ordered Hf₀.₅Zr₀.₅O₂ (Cmmm), Al in an interstitial position; hybrid DFT (HSE06) (remark: a lower state may be missing; this method missed its lab check on levels); FWHM at 300 K of the luminescence from hole capture by a centre of charge +2 0.67 eV
ordered Ga₀.₁₂₅Al₀.₈₇₅N (Cm), Si at the N position, ordered alloy, 2a site coordinated by 3 Al and 1 Ga at an average distance of 1.91 Å; hybrid DFT (HSE06) (remark: not checked against measurements); 300 K emission peak width (FWHM) for capture of a CBM electron by the 0 charge state 0.56 eV
monoclinic HfO₂ (P2₁/c), Co at the Hf position; hybrid DFT (HSE06) (remark: this method missed its lab check on levels); 300 K emission peak width (FWHM) for capture of a CBM electron by the -1 charge state 0.67 eV
2H-MoTe₂, B at the Te position; hybrid DFT (HSE06); 300 K emission peak width (FWHM) for capture of a CBM electron by the 0 charge state 0.21 eV
ordered Ge₀.₂₅Si₀.₇₅ (P-4m2), Li at the Si position, at the 2g position of the ordered alloy, a site surrounded by 2 Si and 2 Ge atoms at 2.38 Å on average; DD-RSH-CAM (remark: a charge may not be stable; this method missed its lab check on levels); FWHM at 300 K of the luminescence from hole capture by a centre of charge -1 0.24 eV
AlSb (F-43m), Ge at the Al position; hybrid DFT (HSE06) (remark: this method missed its lab check on levels); FWHM at 300 K of the luminescence from hole capture by a centre of charge 0 0.22 eV
diamond (C), substitutional Te atom; DD-RSH-CAM; FWHM at 300 K of the luminescence from hole capture by a centre of charge +1 0.56 eV
hawleyite (CdS), Sb at the S position; hybrid DFT (HSE06) (remark: not checked against measurements); 300 K emission peak width (FWHM) for capture of a CBM electron by the 0 charge state 0.36 eV
3C-SiC (F-43m), I at the C position; hybrid DFT (HSE06); FWHM at 300 K of the luminescence from hole capture by a centre of charge +2 0.25 eV
β-Si₃N₄, Au in an interstitial position; hybrid DFT (HSE06) (remark: a lower state may be missing; a charge may not be stable; this method missed its lab check on levels); FWHM at 300 K of the luminescence from hole capture by a centre of charge 0 0.63 eV
ordered PbZr₀.₅Ti₀.₅O₃ (R3m), Al in an interstitial position; DD-RSH-CAM (remark: a lower state may be missing; this method missed its lab check on levels); FWHM at 300 K of the luminescence from hole capture by a centre of charge +2 0.77 eV
ferroelectric LiTaO3 (R3c), Ti on Li's site; hybrid DFT (HSE06) (remark: this method missed its lab check on levels); FWHM at 300 K of the luminescence from hole capture by a centre of charge +2 0.74 eV
ordered Sc₀.₁₂₅Al₀.₈₇₅N (Cm), Cr at the Al position, ordered-alloy cell, site 2a, N coordination number 4, mean interatomic distance to these N atoms 1.91 Å; DD-RSH-CAM (remark: this method missed its lab check on levels); 300 K emission peak width (FWHM) for capture of a CBM electron by the +1 charge state 0.75 eV
w-AlN, Pd in an interstitial position; DD-RSH-CAM (remark: a lower state may be missing; this method missed its lab check on levels); 300 K emission peak width (FWHM) for capture of a CBM electron by the +1 charge state 0.67 eV
ordered In₀.₁₂₅Al₀.₈₇₅N (Cm), As at the N position, ordered-alloy cell, site 2a, Al coordination number 4, mean interatomic distance to these Al atoms 1.94 Å; DD-RSH-CAM; 300 K emission peak width (FWHM) for capture of a CBM electron by the +1 charge state 0.57 eV
macedonite (TiPbO₃), Mg at the Ti position; DD-RSH-CAM (remark: may be too deep); 300 K emission peak width (FWHM) for capture of a CBM electron by the -1 charge state 0.61 eV
GaInZnO₄ (R3m), Ce at the Zn position; hybrid DFT (HSE06) (remark: not checked against measurements); FWHM at 300 K of the luminescence from hole capture by a centre of charge +1 0.69 eV
monoclinic Ga₂O₃, B at the Ga position, 4i lattice site, nearest-neighbour shell of 4 O atoms, mean separation 1.85 Å; hybrid DFT (HSE06); 300 K emission peak width (FWHM) for capture of a CBM electron by the +1 charge state 0.85 eV
hexagonal BN, S at the N position; DD-RSH-CAM (remark: this method missed its lab check on levels); FWHM at 300 K of the luminescence from hole capture by a centre of charge 0 0.59 eV
quartz (SiO₂) (P3₂21), Ir at the Si position; DD-RSH-CAM; FWHM at 300 K of the luminescence from hole capture by a centre of charge -1 0.83 eV
rutile GeO₂ (P4₂/mnm), Cr in an interstitial position; DD-RSH-CAM (remark: a lower state may be missing; this method missed its lab check on levels); FWHM at 300 K of the luminescence from hole capture by a centre of charge +2 0.96 eV
rutile (TiO₂), Nb at the Ti position; hybrid DFT (HSE06) (remark: this method missed its lab check on levels); FWHM at 300 K of the luminescence from hole capture by a centre of charge 0 0.70 eV
YAG (Al₅Y₃O₁₂) (Ia-3d), Na at the Y position; hybrid DFT (HSE06); 300 K emission peak width (FWHM) for capture of a CBM electron by the -1 charge state 0.75 eV
alpha-Al₂O₃, Fe at the Al position; hybrid DFT (HSE06) (remark: this method missed its lab check on levels); FWHM at 300 K of the luminescence from hole capture by a centre of charge -1 0.76 eV